Sn4Si3GeO16 in Pmm2
functional: PBE
remark: doubtful: the cell and its end members may not have kept one structure
ΔE_mix vs. I41md SnGeO4 and I41md SnSiO4: 4.180 meV per atom